DFT results

* HfMgY2Te6 (P-31m): r2SCAN+rVV10 density 6.01 g/cm³, cohesive energy 4.51 eV/atom
* Nb35MgN18 (Cm): r2SCAN meta-GGA density 8.06 g/cm³, energy above competing phases 16 meV/atom, cohesive energy 6.83 eV/atom, states at Fermi level 0.36 per eV per atom
* Zn2Pt5Mg6 (Fd-3m), non-spin-polarized: r2SCAN meta-GGA density 9.71 g/cm³, cohesive energy 3.89 eV/atom, states at Fermi level 0.279 per eV per atom
* Ni7Te (I4/m): r2SCAN meta-GGA density 8.66 g/cm³, energy above competing phases 65 meV/atom, cohesive energy 4.34 eV/atom, states at Fermi level 1.14 per eV per atom
* Ge2Te5 (R-3m): r2SCAN+rVV10 density 6.57 g/cm³, energy above competing phases 59 meV/atom, cohesive energy 2.93 eV/atom, states at Fermi level 0.12 per eV per atom
* As4S30 (P1): r2SCAN+D4 density 2.22 g/cm³, energy above competing phases 33 meV/atom
* AuKC (Cmcm): r2SCAN meta-GGA density 5.66 g/cm³, cohesive energy 4.17 eV/atom, states at Fermi level 0.102 per eV per atom
* Ta14W2Sb (I4/mmm): r2SCAN+rVV10 density 16.64 g/cm³, energy above competing phases 79 meV/atom, cohesive energy 8.03 eV/atom, states at Fermi level 0.94 per eV per atom
* TaScC2 (I41/amd): r2SCAN meta-GGA density 8.95 g/cm³, energy above competing phases 19 meV/atom, cohesive energy 7.59 eV/atom, states at Fermi level 0.12 per eV per atom
* Sb9Te (P-3m1): r2SCAN+D4 density 6.52 g/cm³, energy above competing phases 4 meV/atom, states at Fermi level 0.05 per eV per atom
* Ga23Ru8Mg (Cm): r2SCAN meta-GGA density 7.16 g/cm³, energy above competing phases 19 meV/atom, cohesive energy 4.05 eV/atom, states at Fermi level 0.26 per eV per atom
* Nb2ZrC2 (Fddd): r2SCAN meta-GGA density 7.18 g/cm³, energy above competing phases 53 meV/atom, cohesive energy 7.46 eV/atom, states at Fermi level 0.53 per eV per atom
* Co3Ge (P63/mmc): r2SCAN meta-GGA density 9.18 g/cm³, cohesive energy 4.45 eV/atom, states at Fermi level 0.863 per eV per atom
* Nb3Cu2Tl2 (I4/mmm): r2SCAN meta-GGA density 10.27 g/cm³, cohesive energy 4.33 eV/atom, states at Fermi level 0.601 per eV per atom
* HfTi2O6 (C2/m): r2SCAN meta-GGA density 5.08 g/cm³, energy above competing phases 55 meV/atom, cohesive energy 7.07 eV/atom
* Be3CdS4 (I-42m): r2SCAN+rVV10 density 3.35 g/cm³, energy above competing phases 65 meV/atom, cohesive energy 4.22 eV/atom